{"formula": "oxygen vacancy with incorporated nitrogen near the interface between amorphous HfO2 and the amorphous In2O3 beneath it", "case": "5.4 Å into the a-HfO2 from interface 1", "xc": "HSE06", "remark": "one site in one model", "net spin magnetic moment in charge state +2 [μB]": 1, "shortest bond length of the N atom, to O, charge state +2 [Å]": 1.314, "atomic charge of N in the intrinsic atomic orbital basis, charge state +2 [e]": -0.31, "Hirshfeld spin on the main spin-bearing atom, N, q = +2 [μB]": 0.54}